DFT results

1. NdFeC2 [Cc], double counting: fixed, kelvin: 600: PBEsol+DMFT at 600 K with a fixed double counting (remark: 4f levels left out) DMFT magnetic-ion character of the band-edge states (lesser of the two edge values, 0 if there is no gap or a broad band defines it) 0.00 %
2. C15 TiFe2: PBEsol+DMFT at 600 K with a fixed double counting DMFT magnetic-ion character of the band-edge states (lesser of the two edge values, 0 if there is no gap or a broad band defines it) 0.00 %
3. tetragonal Al1 Co3 [No. 123]: r²SCAN enthalpy of formation -0.25 eV per atom
4. tetragonal Re3 W1 [No. 131]: r²SCAN net spin moment 0.00 μB/atom
5. monoclinic dicopper telluride [No. 12], ISPIN = 1: r2SCAN+rVV10 volumetric mass density 7.52 g cm⁻³, cohesive energy (E_coh) 3.64 eV per atom, density of states at the Fermi energy 0.228 per eV per atom; vs lab value: Cu2Te (phase not stated): density 7.27 g/cm³, cohesive energy 3.18 eV per atom (heats of formation)
6. Y3RuSb4 [R-3m]: r2SCAN+rVV10 net spin moment 0.00 μB/atom
7. BaRu2O5 [P-1]: r²SCAN net spin moment 0.00 μB/atom
8. tetragonal Fe1 Sn4 [No. 123]: r²SCAN net spin moment 0.00 μB/atom
9. V5Al2C3 [R-3m]: r²SCAN net spin moment 0.00 μB/atom
10. triclinic Ba1 F2 Mo1 O3 [No. 2]: HSE theoretical E_gap 5.47 eV
11. monoclinic O6 Tc1 Ti2 [No. 10], (100)-oriented surface: r²SCAN specific surface energy 1.01 J/m²
12. tetragonal Cd1 Mn2 Pd9 [No. 123]: r²SCAN volumetric mass density 10.75 g cm⁻³, energy relative to the most stable decomposition products 8 meV per atom, cohesive energy (E_coh) 4.04 eV per atom, density of states at the Fermi energy 0.83 per eV per atom